Ta3W3B4 (C2); r2SCAN; unit cell dimension a: 8.606 Å; lattice parameter b: 8.551 Å; lattice parameter c: 3.255 Å
SiP, Si-site Al in a sheet, 1 in 32; r2SCAN; unit cell dimension a: 3.532 Å; vertical height h between the lowest and highest atoms: 4.396 Å; average distance from the dopant site to its 4 nearest neighbors: 2.376 Å; relative change in area per atom: 0.691 %
CaSn2 (R-3m); r2SCAN; unit cell dimension a: 4.486 Å; lattice parameter c: 31.86 Å
Ta8Pd (I4/mmm); r2SCAN; unit cell dimension a: 9.689 Å; lattice parameter c: 3.381 Å; ρ_calc: 16.26 g/cm3; mean nearest-neighbor separation: 2.833 Å; min. internuclear distance: 2.828 Å
Ta2Si (I4/mcm); r2SCAN; unit cell dimension a: 6.172 Å; lattice parameter c: 5.044 Å; ρ_calc: 13.48 g/cm3; mean nearest-neighbor separation: 2.595 Å; min. internuclear distance: 2.522 Å; vs experiment: a = 6.157 Å (tetragonal), density 13.54 g/cm³ (X-ray)
TiIr6Rh (Fm-3m); r2SCAN; unit cell dimension a: 7.684 Å
La3BiO (R-3m), W substituting for Bi, 1 in 7; r2SCAN; unit cell dimension a: 7.156 Å; lattice parameter c: 8.794 Å; average distance from the dopant site to its 12 nearest neighbors: 3.444 Å; change in cell volume per atom: -0.363 %
La2Te3MoO12 (Pnma), Te-site Sb (6-fold site), 1 in 12; HSE06; unit cell dimension a: 7.452 Å; lattice parameter b: 11.70 Å; lattice parameter c: 13.64 Å; average distance from the dopant site to its 2 nearest neighbors: 1.910 Å; change in cell volume per atom: 0.310 %
Sc4Cu4Hf4AsS15 (Pm); r2SCAN; unit cell dimension a: 7.344 Å; lattice parameter b: 7.355 Å; lattice parameter c: 10.47 Å
KEuSiS4 (P21/m); PBEsol; unit cell dimension a: 6.591 Å; lattice parameter b: 6.099 Å; lattice parameter c: 8.767 Å
CdZn2O3 (Fmmm); r2SCAN; unit cell dimension a: 4.494 Å; lattice parameter b: 4.492 Å; lattice parameter c: 13.17 Å; ρ_calc: 7.273 g/cm3; mean nearest-neighbor separation: 2.105 Å; average distance from Cd to its 6 nearest neighbors: 2.266 Å
beta-Y2Si2O7, Si-site Cd, 1 in 6; HSE06; unit cell dimension a: 6.937 Å; lattice parameter b: 9.132 Å; lattice parameter c: 4.806 Å; average distance from the dopant site to its 4 nearest neighbors: 2.108 Å; change in cell volume per atom: 3.844 %
In3B3P5As (P3m1), Ga substituting for B (next to 3 As and 1 P), 1 in 9; r2SCAN; unit cell dimension a: 3.725 Å; lattice parameter c: 19.12 Å; average distance from the dopant site to its 4 nearest neighbors: 2.439 Å; change in cell volume per atom: 2.896 %
Fe5Co3B8 (Pmm2), C substituting for B (site 6 of 8), 12.5% C; PBEsol (remark: doubtful); unit cell dimension a: 2.822 Å; lattice parameter b: 2.998 Å; lattice parameter c: 14.36 Å; average distance from the dopant site to its 2 nearest neighbors: 1.818 Å; change in cell volume per atom: -0.842 %
Cu2CdGeSe2Te2 (C2), Ge-site Fe, 1 in 4; r2SCAN; unit cell dimension a: 12.95 Å; lattice parameter b: 5.952 Å; lattice parameter c: 5.955 Å; average distance from the dopant site to its 4 nearest neighbors: 2.486 Å; change in cell volume per atom: -0.569 %
CoPdAs6 (C2/m); r2SCAN; unit cell dimension a: 11.85 Å; lattice parameter b: 8.424 Å; lattice parameter c: 8.453 Å
CuSnBi (F-43m); r2SCAN; unit cell dimension a: 6.628 Å
InGa2NAs2 (Imm2); r2SCAN; unit cell dimension a: 3.807 Å; lattice parameter b: 3.894 Å; lattice parameter c: 16.19 Å
Zr4FeNi (I422), Ni-site Li, 1 in 4; r2SCAN; unit cell dimension a: 6.342 Å; lattice parameter c: 5.585 Å; average distance from the dopant site to its 10 nearest neighbors: 2.793 Å; change in cell volume per atom: 0.806 %
YCoSi (P4/nmm), Y-site Hf, 1 in 8; r2SCAN; unit cell dimension a: 3.863 Å; lattice parameter c: 6.865 Å; average distance from the dopant site to its 8 nearest neighbors: 2.743 Å; change in cell volume per atom: -2.608 %
MgRh3In2 (P-3m1); r2SCAN; unit cell dimension a: 4.482 Å; lattice parameter c: 5.472 Å
Cu5Zn2Al, slab cut parallel to the (100) plane, about 7 Å thick ({110} on the underlying tetragonal axes); PBEsol; unit cell dimension a: 3.717 Å; lattice parameter b: 14.05 Å; mean nearest-neighbor separation: 2.498 Å; vertical height h between the lowest and highest atoms: 5.735 Å
SrLaIr (P21/m); r2SCAN; unit cell dimension a: 5.565 Å; lattice parameter b: 4.666 Å; lattice parameter c: 7.660 Å
HfSi2 (C2/c); r2SCAN; unit cell dimension a: 3.657 Å; lattice parameter b: 14.59 Å; lattice parameter c: 3.641 Å
Zr15C10N2O3 (Cm), close pair; r2SCAN; unit cell dimension a: 5.735 Å; lattice parameter b: 9.933 Å; lattice parameter c: 13.61 Å; shortest N–N distance: 3.311 Å
ferroelectric LiTaO3, Li-site Bi, 12.5% Bi; r2SCAN; unit cell dimension a: 5.282 Å; lattice parameter c: 13.78 Å; average distance from the dopant site to its 6 nearest neighbors: 2.388 Å; change in cell volume per atom: 5.571 %
Sr2Pt3Sn (R-3m); r2SCAN; unit cell dimension a: 5.801 Å; lattice parameter c: 13.22 Å
melilite-type Sr2MnGe2OS6; r2SCAN (remark: not the ground state); unit cell dimension a: 9.534 Å; lattice parameter c: 6.224 Å; vs experiment: a = 9.521 Å (tetragonal)
MoVTe4 (P-3m1), vanadium-site In, 1 in 6; r2SCAN+rVV10; unit cell dimension a: 3.596 Å; lattice parameter c: 28.30 Å; average distance from the dopant site to its 6 nearest neighbors: 2.960 Å; change in cell volume per atom: 1.947 %
In6NP3As2 (Pm); PBEsol; unit cell dimension a: 7.105 Å; lattice parameter b: 4.098 Å; lattice parameter c: 10.01 Å
Y7Co2Te2 (Imm2); r2SCAN; unit cell dimension a: 3.866 Å; lattice parameter b: 15.66 Å; lattice parameter c: 9.565 Å
KO2Cl (Cmcm), P substituting for O, 12.5% P; r2SCAN; unit cell dimension a: 6.333 Å; lattice parameter b: 6.821 Å; lattice parameter c: 7.464 Å; average distance from the dopant atom to the nearest neighboring atom: 1.993 Å; change in cell volume per atom: 12.91 %